DFT results

Compound, Space group, Case, Theory, Remark, Principal ¹³⁹La hyperfine value (smallest in size) [MHz], Principal ¹³⁹La hyperfine value (middle in size) [MHz], Principal ¹³⁹La hyperfine value (largest in size) [MHz]
hexagonal La2O3, P-3m1, "F on O's site next to Hf on La's site, charge -1, spin 1/2, on the O site with 6 La at a mean 2.73 Å, about C1 symmetry, nucleus: La with 6 O at 2.35 to 2.91 Å and 1 F at 2.76 Å, with the most spin", hybrid DFT (HSE06), the cell is far too small for this state; the isotropic part lacks core polarization, 29.5, 29.8, 55.8